bare Ru(0001) surface, surface Ru atom (bonded to 9 Ru, and to Cl and Ta of the adsorbate; level with the adsorbate-free surface's top heavy atom) beside the adsorbed product of the step TaCl5 → TaCl4* + Cl*, areal coverage of 0.99 per square nanometer by PBEsol ΔSCF on r2SCAN+rVV10 geometries (remark: its lab check passed, but had no case like this; the product may have lower forms) => EB(Ru 3d5/2) (EF = 0, calibrated to one experimental line) 279.78 eV, Ru 3d5/2 core-level shift with respect to the substrate line -0.21 eV